We ran Boltzmann equation in r2SCAN+U, with As's mass set to 121.8 on ScCrAsO6 in Cc (temperature: 300, mass of: As, mass: 121.8) and found that its average phonon linewidth-to-frequency ratio at 300 K from the r2SCAN+U Boltzmann transport equation with the mass of one element modified is 1.27 %, its coherence fraction κC/κL at 300 K (r2SCAN+U, BTE, one element's mass changed) is 3.82 %, its τ_4ph⁻¹/τ_tot⁻¹ of heat-carrying modes (300 K, BTE, r²SCAN+U, modified mass for one element) is 2.6 % and its phonon mean free path at 50% cumulative lattice thermal conductivity at 300 K (BTE, r2SCAN+U, one element's mass changed) is 52.9 nm.

When LiNi2O4 in Imma, no. 74 (temperature: 300, mass of: Li, mass: 23.0) is calculated with Boltzmann equation in r2SCAN+U, with Li's mass set to 23, the average phonon linewidth-to-frequency ratio at 300 K from the r2SCAN+U Boltzmann transport equation with the mass of one element modified is 0.92 %, the coherence fraction κC/κL at 300 K (r2SCAN+U, BTE, one element's mass changed) is 1.61 %, the τ_4ph⁻¹/τ_tot⁻¹ of heat-carrying modes (300 K, BTE, r²SCAN+U, modified mass for one element) is 3.3 % and the phonon mean free path at 50% cumulative lattice thermal conductivity at 300 K (BTE, r2SCAN+U, one element's mass changed) is 88.0 nm.

We ran Boltzmann equation in r2SCAN+U, with Cr's mass set to 27 on tetragonal spinel copper(II) chromite (temperature: 300, grain: 50, mass of: Cr, mass: 27.0) and found that its average phonon linewidth-to-frequency ratio at 300 K from the r2SCAN+U Boltzmann transport equation with the mass of one element modified is 2.77 %, its coherence fraction κC/κL at 300 K (r2SCAN+U, BTE, one element's mass changed) is 9.90 %, its τ_4ph⁻¹/τ_tot⁻¹ of heat-carrying modes (300 K, BTE, r²SCAN+U, modified mass for one element) is 13.7 % and its phonon mean free path at 50% cumulative lattice thermal conductivity at 300 K (BTE, r2SCAN+U, one element's mass changed) is 13.9 nm.

We ran Boltzmann equation in r2SCAN+U, with Cr's mass set to 69.7 on spinel cobalt chromite (temperature: 300, mass of: Cr, mass: 69.7) and found that its average phonon linewidth-to-frequency ratio at 300 K from the r2SCAN+U Boltzmann transport equation with the mass of one element modified is 0.45 %, its coherence fraction κC/κL at 300 K (r2SCAN+U, BTE, one element's mass changed) is 1.01 %, its τ_4ph⁻¹/τ_tot⁻¹ of heat-carrying modes (300 K, BTE, r²SCAN+U, modified mass for one element) is 3.1 % and its phonon mean free path at 50% cumulative lattice thermal conductivity at 300 K (BTE, r2SCAN+U, one element's mass changed) is 238.0 nm.

When nickel germanate in Fd-3m, no. 227 (temperature: 300, mass of: O, mass: 27.0) is calculated with Boltzmann equation in r2SCAN+U, with O's mass set to 27, the average phonon linewidth-to-frequency ratio at 300 K from the r2SCAN+U Boltzmann transport equation with the mass of one element modified is 0.72 %, the coherence fraction κC/κL at 300 K (r2SCAN+U, BTE, one element's mass changed) is 2.23 %, the τ_4ph⁻¹/τ_tot⁻¹ of heat-carrying modes (300 K, BTE, r²SCAN+U, modified mass for one element) is 3.4 % and the phonon mean free path at 50% cumulative lattice thermal conductivity at 300 K (BTE, r2SCAN+U, one element's mass changed) is 76.6 nm.

We ran Boltzmann equation in r2SCAN+U, with Zn's mass set to 7 on ZnV4(PO4)6 in P-1, no. 2 (temperature: 300, mass of: Zn, mass: 7.0) and found that its average phonon linewidth-to-frequency ratio at 300 K from the r2SCAN+U Boltzmann transport equation with the mass of one element modified is 6.79 %, its coherence fraction κC/κL at 300 K (r2SCAN+U, BTE, one element's mass changed) is 37.31 %, its τ_4ph⁻¹/τ_tot⁻¹ of heat-carrying modes (300 K, BTE, r²SCAN+U, modified mass for one element) is 39.9 % and its phonon mean free path at 50% cumulative lattice thermal conductivity at 300 K (BTE, r2SCAN+U, one element's mass changed) is 5.5 nm.

We ran Boltzmann equation in r2SCAN+U, with Li's mass set to 100 on Li2VF6 in P42/mnm, no. 136 (temperature: 300, mass of: Li, mass: 100.0) and found that its average phonon linewidth-to-frequency ratio at 300 K from the r2SCAN+U Boltzmann transport equation with the mass of one element modified is 6.67 %, its coherence fraction κC/κL at 300 K (r2SCAN+U, BTE, one element's mass changed) is 21.01 %, its τ_4ph⁻¹/τ_tot⁻¹ of heat-carrying modes (300 K, BTE, r²SCAN+U, modified mass for one element) is 19.2 % and its phonon mean free path at 50% cumulative lattice thermal conductivity at 300 K (BTE, r2SCAN+U, one element's mass changed) is 7.0 nm.

When CaVO2 in R-3m (temperature: 300, mass of: Ca, mass: 50.9) is calculated with Boltzmann equation in r2SCAN+U, with Ca's mass set to 50.9, the average phonon linewidth-to-frequency ratio at 300 K from the r2SCAN+U Boltzmann transport equation with the mass of one element modified is 0.80 %, the coherence fraction κC/κL at 300 K (r2SCAN+U, BTE, one element's mass changed) is 0.41 %, the τ_4ph⁻¹/τ_tot⁻¹ of heat-carrying modes (300 K, BTE, r²SCAN+U, modified mass for one element) is 4.8 % and the phonon mean free path at 50% cumulative lattice thermal conductivity at 300 K (BTE, r2SCAN+U, one element's mass changed) is 51.7 nm.

When WMoO4 in Cmmm, no. 65 (temperature: 300, mass of: Mo, mass: 183.8) is calculated with Boltzmann equation in r2SCAN+U, with Mo's mass set to 183.8, the average phonon linewidth-to-frequency ratio at 300 K from the r2SCAN+U Boltzmann transport equation with the mass of one element modified is 0.89 %, the coherence fraction κC/κL at 300 K (r2SCAN+U, BTE, one element's mass changed) is 0.48 %, the τ_4ph⁻¹/τ_tot⁻¹ of heat-carrying modes (300 K, BTE, r²SCAN+U, modified mass for one element) is 3.5 % and the phonon mean free path at 50% cumulative lattice thermal conductivity at 300 K (BTE, r2SCAN+U, one element's mass changed) is 81.0 nm.

When Mg4VO5 in C2/m, no. 12 (temperature: 300, mass of: V, mass: 24.3) is calculated with Boltzmann equation in r2SCAN+U, with V's mass set to 24.3, the average phonon linewidth-to-frequency ratio at 300 K from the r2SCAN+U Boltzmann transport equation with the mass of one element modified is 0.61 %, the coherence fraction κC/κL at 300 K (r2SCAN+U, BTE, one element's mass changed) is 2.16 %, the τ_4ph⁻¹/τ_tot⁻¹ of heat-carrying modes (300 K, BTE, r²SCAN+U, modified mass for one element) is 8.5 % and the phonon mean free path at 50% cumulative lattice thermal conductivity at 300 K (BTE, r2SCAN+U, one element's mass changed) is 39.7 nm.

We ran Boltzmann equation in r2SCAN+U, with Ca's mass set to 20 on CaV2O5 in Pmmn (temperature: 300, mass of: Ca, mass: 20.0) and found that its average phonon linewidth-to-frequency ratio at 300 K from the r2SCAN+U Boltzmann transport equation with the mass of one element modified is 1.63 %, its coherence fraction κC/κL at 300 K (r2SCAN+U, BTE, one element's mass changed) is 4.47 %, its τ_4ph⁻¹/τ_tot⁻¹ of heat-carrying modes (300 K, BTE, r²SCAN+U, modified mass for one element) is 6.9 % and its phonon mean free path at 50% cumulative lattice thermal conductivity at 300 K (BTE, r2SCAN+U, one element's mass changed) is 17.2 nm.

We ran Boltzmann equation in r2SCAN+U, with Ga's mass set to 52 on MnGa2O4 in Fd-3m (temperature: 300, mass of: Ga, mass: 52.0) and found that its average phonon linewidth-to-frequency ratio at 300 K from the r2SCAN+U Boltzmann transport equation with the mass of one element modified is 1.80 %, its coherence fraction κC/κL at 300 K (r2SCAN+U, BTE, one element's mass changed) is 4.00 %, its τ_4ph⁻¹/τ_tot⁻¹ of heat-carrying modes (300 K, BTE, r²SCAN+U, modified mass for one element) is 3.0 % and its phonon mean free path at 50% cumulative lattice thermal conductivity at 300 K (BTE, r2SCAN+U, one element's mass changed) is 88.3 nm.

We ran Boltzmann equation in r2SCAN+U, with Ag's mass set to 63.5 on Ag11V6O26 in P-1 (temperature: 300, mass of: Ag, mass: 63.5) and found that its average phonon linewidth-to-frequency ratio at 300 K from the r2SCAN+U Boltzmann transport equation with the mass of one element modified is 4.04 %, its coherence fraction κC/κL at 300 K (r2SCAN+U, BTE, one element's mass changed) is 37.50 %, its τ_4ph⁻¹/τ_tot⁻¹ of heat-carrying modes (300 K, BTE, r²SCAN+U, modified mass for one element) is 12.6 % and its phonon mean free path at 50% cumulative lattice thermal conductivity at 300 K (BTE, r2SCAN+U, one element's mass changed) is 17.7 nm.

We ran Boltzmann equation in r2SCAN+U, with V's mass set to 24.3 on Mg2VO3 in I4/mmm (temperature: 300, mass of: V, mass: 24.3) and found that its average phonon linewidth-to-frequency ratio at 300 K from the r2SCAN+U Boltzmann transport equation with the mass of one element modified is 0.68 %, its coherence fraction κC/κL at 300 K (r2SCAN+U, BTE, one element's mass changed) is 1.23 %, its τ_4ph⁻¹/τ_tot⁻¹ of heat-carrying modes (300 K, BTE, r²SCAN+U, modified mass for one element) is 11.1 % and its phonon mean free path at 50% cumulative lattice thermal conductivity at 300 K (BTE, r2SCAN+U, one element's mass changed) is 35.7 nm.

When Ga2VO4 in Imma, no. 74 (temperature: 300, mass of: V, mass: 146.0) is calculated with Boltzmann equation in r2SCAN+U, with V's mass set to 146, the average phonon linewidth-to-frequency ratio at 300 K from the r2SCAN+U Boltzmann transport equation with the mass of one element modified is 1.13 %, the coherence fraction κC/κL at 300 K (r2SCAN+U, BTE, one element's mass changed) is 1.12 %, the τ_4ph⁻¹/τ_tot⁻¹ of heat-carrying modes (300 K, BTE, r²SCAN+U, modified mass for one element) is 2.7 % and the phonon mean free path at 50% cumulative lattice thermal conductivity at 300 K (BTE, r2SCAN+U, one element's mass changed) is 173.6 nm.

We ran Boltzmann equation in r2SCAN+U, with K's mass set to 1 on KMn3O6 in Cm, no. 8 (temperature: 300, mass of: K, mass: 1.0) and found that its average phonon linewidth-to-frequency ratio at 300 K from the r2SCAN+U Boltzmann transport equation with the mass of one element modified is 1.26 %, its coherence fraction κC/κL at 300 K (r2SCAN+U, BTE, one element's mass changed) is 1.49 %, its τ_4ph⁻¹/τ_tot⁻¹ of heat-carrying modes (300 K, BTE, r²SCAN+U, modified mass for one element) is 2.7 % and its phonon mean free path at 50% cumulative lattice thermal conductivity at 300 K (BTE, r2SCAN+U, one element's mass changed) is 59.7 nm.

When CaV4O9 in P4/n, no. 85 (temperature: 300, grain: 50, mass of: Ca, mass: 300.0) is calculated with Boltzmann equation in r2SCAN+U, with Ca's mass set to 300, the average phonon linewidth-to-frequency ratio at 300 K from the r2SCAN+U Boltzmann transport equation with the mass of one element modified is 1.33 %, the coherence fraction κC/κL at 300 K (r2SCAN+U, BTE, one element's mass changed) is 7.31 %, the τ_4ph⁻¹/τ_tot⁻¹ of heat-carrying modes (300 K, BTE, r²SCAN+U, modified mass for one element) is 5.8 % and the phonon mean free path at 50% cumulative lattice thermal conductivity at 300 K (BTE, r2SCAN+U, one element's mass changed) is 64.2 nm.

We ran Boltzmann equation in r2SCAN+U, with Bi's mass set to 45 on BiNiIO6 in P-31c, no. 163 (temperature: 300, mass of: Bi, mass: 45.0) and found that its average phonon linewidth-to-frequency ratio at 300 K from the r2SCAN+U Boltzmann transport equation with the mass of one element modified is 1.71 %, its coherence fraction κC/κL at 300 K (r2SCAN+U, BTE, one element's mass changed) is 6.76 %, its τ_4ph⁻¹/τ_tot⁻¹ of heat-carrying modes (300 K, BTE, r²SCAN+U, modified mass for one element) is 4.7 % and its phonon mean free path at 50% cumulative lattice thermal conductivity at 300 K (BTE, r2SCAN+U, one element's mass changed) is 20.7 nm.